Relaxed structures from a DFT study of the aqueous cleavage of the Si-O bond of Si(OH)3-OAs(OH)2 (a cluster model of arsenic-doped oxide) by H3PO4 with H3O⁺; 3 further explicit waters, its parts already together

They can include metastable forms and fragments. Learned potentials proposed many of the starting structures.

The reactants' complex (1 As, 17 H, 14 O, 1 P and 1 Si atoms, charge +1, singlet), relaxed in B3LYP-D4 in a continuum of water:
34
pbc="F F F"
O -0.839 -0.04 2.412
As 0.435 -1.379 2.756
O 1.888 -0.461 2.301
O 0.09 -2.197 1.188
Si 0.613 -2.434 -0.33
O 2.082 -3.148 -0.39
O 0.73 -1.055 -1.193
O -0.564 -3.372 -0.99
O 1.634 3.643 0.434
P 0.813 2.336 0.247
O -0.098 2.614 -1.003
O -0.075 2.312 1.537
O 1.621 1.082 0.094
O -2.62 -0.353 0.498
O -3.077 -2.793 -0.017
O -1.449 0.457 -1.678
O 3.115 4.493 -1.488
H -1.331 0.141 3.234
H 1.798 0.123 1.5
H 2.228 -3.967 0.108
H 1.129 -0.251 -0.754
H -0.463 -3.721 -1.889
H 2.211 3.953 -0.351
H -0.648 1.831 -1.318
H -0.34 1.396 1.868
H -2.82 -1.361 0.339
H -2.212 0.003 -0.361
H -1.926 -0.272 1.227
H -3.244 -3.337 0.769
H -2.226 -3.122 -0.391
H -0.71 -0.202 -1.72
H -1.934 0.405 -2.517
H 2.59 4.902 -2.195
H 3.603 3.775 -1.923

The products' complex (1 As, 17 H, 14 O, 1 P and 1 Si atoms, charge +1, singlet), relaxed in B3LYP-D4 in a continuum of water:
34
pbc="F F F"
O -1.234 -2.486 -2.484
As -0.873 -4.037 -1.585
O 0.943 -3.826 -1.611
O -1.067 -3.147 -0.015
Si 1.264 -0.453 -0.459
O 2.27 0.717 0.069
O 0.755 -1.372 0.784
O 1.963 -1.328 -1.626
O -2.331 -0.257 -1.818
P -1.537 0.737 -0.919
O -1.75 2.107 -1.624
O -0.009 0.392 -1.088
O -1.957 0.708 0.512
O -0.637 1.67 2.465
O 1.18 2.993 1.173
O 0.592 -0.391 3.328
O -0.68 4.128 -0.496
H -1.337 -2.657 -3.437
H 1.356 -4.533 -2.138
H 1.696 2.259 0.762
H 0.086 -2.081 0.57
H 1.648 -2.266 -1.72
H 0.059 -0.963 3.902
H -1.325 2.931 -1.167
H 0.088 2.24 2.035
H -0.162 0.855 2.883
H -1.196 1.303 1.684
H 3.186 0.504 0.309
H -1.903 -1.154 -2.032
H 1.815 3.536 1.666
H 0.67 -0.871 2.467
H -1.372 -3.757 0.679
H 0.051 3.791 0.078
H -0.255 4.707 -1.147

An intermediate (1 As, 17 H, 14 O, 1 P and 1 Si atoms, charge +1, singlet), relaxed in B3LYP-D4 in a continuum of water:
34
pbc="F F F"
O 0.222 -2.488 -1.87
As 1.656 -1.821 -0.924
O 2.014 -0.43 -2.016
O 0.538 -0.892 0.132
Si 0.183 -0.711 1.721
O 2.165 -0.22 2.015
O 0.514 -1.939 2.762
O -0.106 0.805 2.322
O -2.023 -2.465 -0.552
P -2.375 -1.148 0.214
O -3.832 -1.528 0.71
O -2.339 0.082 -0.632
O -1.521 -1.038 1.508
O -1.521 2.408 0.619
O 2.597 1.472 -0.063
O -0.435 0.801 -2.47
O 0.421 2.704 -0.944
H 0.448 -3.35 -2.262
H 1.169 0.002 -2.302
H 2.781 -0.972 2.006
H -0.227 -2.534 2.949
H -1.092 1.943 1.376
H -1.154 -2.47 -1.074
H -4.283 -0.835 1.223
H -1.151 0.458 -1.876
H 0.135 2.029 -1.652
H -1.967 1.668 0.141
H -0.366 2.65 -0.24
H 2.6 0.84 -0.823
H 3.421 1.98 -0.13
H -0.848 0.988 -3.327
H 2.467 0.406 1.3
H 0.653 1.284 2.685
H 1.256 2.32 -0.527

An intermediate (1 As, 17 H, 14 O, 1 P and 1 Si atoms, charge +1, singlet), relaxed in B3LYP-D4 in a continuum of water:
34
pbc="F F F"
O 0.517 -2.513 -2.149
As 1.986 -1.889 -1.214
O 2.383 -0.519 -2.314
O 0.888 -0.945 -0.163
Si 0.606 -0.48 1.381
O 2.442 -0.141 1.584
O 0.734 -1.499 2.669
O 0.313 1.141 1.646
O -1.676 -2.375 -0.814
P -2.008 -1.047 -0.085
O -3.489 -1.215 0.32
O -1.928 0.16 -1.053
O -1.17 -0.827 1.177
O -4.389 0.358 2.112
O 3.47 1.227 -0.317
O 0.116 1.101 -2.269
O 1.186 2.751 -0.417
H 0.707 -3.386 -2.535
H 1.589 0.06 -2.441
H 2.749 0.181 2.447
H -0.091 -1.935 2.93
H -0.628 1.364 1.717
H -0.803 -2.435 -1.345
H -3.858 -0.582 1.045
H -1.062 0.47 -1.521
H 0.479 1.807 -1.669
H -4.404 -0.063 2.987
H -5.307 0.627 1.945
H 2.801 1.945 -0.403
H 3.293 0.657 -1.096
H -0.186 1.558 -3.069
H 2.896 0.423 0.844
H 0.842 2.323 0.402
H 1.002 3.699 -0.335

An intermediate (1 As, 17 H, 14 O, 1 P and 1 Si atoms, charge +1, singlet), relaxed in B3LYP-D4 in a continuum of water:
34
pbc="F F F"
O -0.343 -2.162 -2.862
As -0.36 -3.453 -1.582
O 1.408 -3.785 -1.776
O -0.117 -2.167 -0.233
Si 1.12 -0.795 0.148
O 2.315 0.551 0.613
O 0.778 -0.922 1.756
O 2.34 -1.534 -0.632
O -1.729 -0.022 -2.276
P -1.194 0.847 -1.09
O -0.992 2.25 -1.729
O 0.236 0.317 -0.731
O -2.107 0.835 0.091
O -0.912 1.304 2.556
O -2.34 -1.776 0.948
O 1.208 2.631 1.636
O -0.031 4.114 -0.293
H -0.632 -2.53 -3.717
H 1.646 -4.616 -1.324
H 1.923 1.406 1.027
H 0.244 -1.677 2.045
H 2.157 -2.391 -1.081
H 1.719 3.073 2.331
H -0.639 3.007 -1.12
H -2.293 -1.86 1.913
H -0.403 0.471 2.561
H -1.433 1.232 1.723
H 2.933 0.819 -0.088
H -1.202 -0.847 -2.519
H -2.429 -0.809 0.766
H 0.401 2.234 2.08
H -1.018 -2.069 0.278
H -0.712 4.658 0.134
H 0.453 3.666 0.446
